First-principles data

[r2SCAN+U] NaMgMoF6 (space group No. 163): electron mass m* in the basal (ab) plane = 1.9 m_e, electron effective mass along the c axis = 2.7 m_e
[r²SCAN] Sr2Ac3PaN6 (space group No. 12): electron effective mass at 15° from the a axis = 0.46 m_e, electron effective mass at 15° from c* = 0.59 m_e, electron mass parallel to the b-axis = 2.6 m_e
[r²SCAN] Mg2ScPN4 (space group No. 31): electron effective mass along a = 1.0 m_e, electron effective mass along the c axis = 1.6 m_e, electron mass parallel to the b-axis = 2.4 m_e
[r²SCAN] BaSn(OH)6 (space group No. 14): electron effective mass along a direction 2° from [001] = 0.46 m_e, effective mass of electrons at an angle of 2° to the normal of the (100) plane = 0.48 m_e, electron mass parallel to the b-axis = 0.48 m_e
[r2SCAN+rVV10] Y(OH)2Br (space group No. 11): effective electron mass at 8° to the [101] direction = 0.79 m_e, electron mass parallel to the b-axis = 1.2 m_e, effective electron mass at 14° to the [10−1] direction = 2.5 m_e
[r²SCAN] Fr3Y(AsO4)2 (space group P-3m1): electron mass m* in the basal (ab) plane = 0.37 m_e, electron effective mass along the c axis = 0.40 m_e
[r²SCAN] Na3Gd2(BO3)3 (space group Amm2): electron effective mass along the c axis = 1.4 m_e, electron effective mass along a = 1.4 m_e, electron mass parallel to the b-axis = 1.8 m_e
[r²SCAN] KAg2PS4 (space group No. 121): electron mass m* in the basal (ab) plane = 0.25 m_e, electron effective mass along the c axis = 0.33 m_e